Calculated properties

[DFT (PBEsol)] (101) AgPbSeF surface [P4/nmm, #129], 11.2-Å-thick slab: E_surf = 0.5 J/m^2
[r2SCAN meta-GGA] (010) CeRuSn surface [C2/m, #12], 9.5-Å-thick slab: E_surf = 1.2 J/m^2
[DFT (PBEsol)] (11-20) Ta3W3Mo surface [R3m, #160], 6.8-Å-thick slab: E_surf = 3.2 J/m^2
[DFT (PBEsol)] (111) CaTl3 surface [Pm-3m, #221], 22.0-Å-thick slab (remark: doubtful): E_surf = 0.5 J/m^2
[rev-vdW-DF2] (100) Cs2RuO2Cl4 surface [I4/mmm, #139], 14.5-Å-thick slab (remark: doubtful: it includes the strain energy of another functional's geometry): E_surf = 0.2 J/m^2
[PET-OMat-S (machine-learned potential)] (11-20) In4AlN3P2 surface [R3m, #160], 3.7-Å-thick slab: E_surf = 0.3 J/m^2
[PET-OMat-S (machine-learned potential)] (11-20) NaRhSe2 surface [R-3m, #166], 9.4-Å-thick slab: E_surf = 0.7 J/m^2
[r2SCAN meta-GGA] (110) La2AsSe surface [P4/mmm, #123], 6.1-Å-thick slab: E_surf = 0.6 J/m^2
[PET-OMat-S (machine-learned potential)] (010) orthorhombic WP surface, 4.8-Å-thick slab: E_surf = 1.9 J/m^2
[MACE-MPA-0 (machine-learned potential)] Ti5Ru6As [Immm], (001) surface, 19.3 Å film: E_surf = 2.4 J/m^2
[HISS] BeO [F-43m], (110) surface, 10.8 Å film (remark: doubtful: it includes the strain energy of another functional's geometry): E_surf = 1.6 J/m^2
[HISS] (10-10) Ta2PdAl3 surface [P6_3/mmc, #194], 8.9-Å-thick slab (remark: doubtful: it includes the strain energy of another functional's geometry): E_surf = 2.4 J/m^2
[r2SCAN+rVV10] (11-20) Sc2SiS surface [R-3m, #166], 9.2-Å-thick slab: E_surf = 1.6 J/m^2
[BEEF-vdW] Be2ZnSe3 [Cc], (010) surface, 16.9 Å film (remark: doubtful: it includes the strain energy of another functional's geometry): E_surf = 0.5 J/m^2
[DFT (PBEsol)] Pt2NiGe4 [R-3m], (11-20) surface, 9.8 Å film (remark: doubtful: the cells may differ in a second way, such as a distortion that only some of them made, so their differences needn't come from the stated change): E_surf = 1.1 J/m^2
[HSE06 hybrid DFT] FrCuO2 [Cmcm], (100) surface, 8.2 Å film: E_surf = 0.2 J/m^2
[MACE-MPA-0 (machine-learned potential)] (100) AuAsO4 surface [I-4, #82], 12.1-Å-thick slab: E_surf = 0.3 J/m^2
[DFT (PBEsol)] (100) RbNa2NiO2 surface [I4/mmm, #139], 4.6-Å-thick slab: E_surf = 0.4 J/m^2
[MACE-MPA-0 (machine-learned potential)] DyNi2P2 [I4/mmm], (100) surface, 3.8 Å film: E_surf = 1.4 J/m^2
[HSE06 hybrid DFT] (001) HfFeGe surface [P4/nmm, #129], 18.7-Å-thick slab (remark: doubtful: it includes the strain energy of another functional's geometry): E_surf = 1.1 J/m^2
[PET-MAD-S 1.6 (machine-learned potential)] (100) YScGa surface [P4/nmm, #129], 8.5-Å-thick slab: E_surf = 1.3 J/m^2
[Stillinger-Weber (force field)] (110) Cd4S3Se surface [Pmn2_1, #31], 10.9-Å-thick slab: E_surf = 0.9 J/m^2
[DFT-LDA] (11-20) MgSc2Hf surface [R-3m, #166], 11.1-Å-thick slab (remark: doubtful: it includes the strain energy of another functional's geometry): E_surf = 1.4 J/m^2
[r2SCAN meta-GGA] LuSeO3Cl [Pnma], (010) surface, 3.4 Å film: E_surf = 0.5 J/m^2
[HSE06 hybrid DFT] MnFeB3 [Cmcm], (001) surface, 7.4 Å film (remark: doubtful: it includes the strain energy of another functional's geometry): E_surf = 2.5 J/m^2
[DFT (PBEsol)] InBiTe2 [R3m], (11-20) surface, 13.1 Å film: E_surf = 0.3 J/m^2
[DFT (PBEsol)] (001) Fe3Pt2Pd surface [P2/m, #10], 6.5-Å-thick slab: E_surf = 2.0 J/m^2
[r2SCAN meta-GGA] (100) Al5PSb4 surface [I-4, #82], 19.0-Å-thick slab (remark: doubtful: it includes the strain energy of another functional's geometry): E_surf = 1.1 J/m^2
[GAM] (100) BaCu2Si surface [Pmmn, #59], 4.2-Å-thick slab (remark: doubtful: it includes the strain energy of another functional's geometry): E_surf = 0.8 J/m^2
[DFT (PBEsol)] (101) CaTaGe surface [P4/nmm, #129], 7.2-Å-thick slab: E_surf = 1.8 J/m^2
[HSE06 hybrid DFT] (10-11) Y4Ru2Ag surface [R-3m, #166], 8.2-Å-thick slab (remark: doubtful: it includes the strain energy of another functional's geometry): E_surf = 1.0 J/m^2
[HSE06 hybrid DFT] LiBa2RuO6 [Fm-3m], (110) surface, 11.3 Å film (remark: doubtful: it includes the strain energy of another functional's geometry): E_surf = 0.4 J/m^2